First-principles data

| Formula | Case | Functional | ZPVE [eV] |
|---|---|---|---|
| gaseous Al(nPr)Cl⁺ | singlet, cation of: chloro(propyl)aluminium | ωB97X-D3(BJ) | 2.592 |